Simulation summary

formula & system & functional & Wiberg bond index between Au and the ligand alcohol O & WBI(Au–N_amine) & lowest Au–OH2 Wiberg bond index & Au–H₂O Wiberg bond order (highest value) \\
\hline
aqueous [Au(C2H6NO)(H2O)2]²⁺ & square planar, singlet, ligand bound by 1 alcohol O and 1 amine N; ligand, in any protonation state: ethanolamine & ωB97M-V/SMD//B3LYP-D4 with no outer waters & 0.61 & 0.52 & 0.27 & 0.28 \\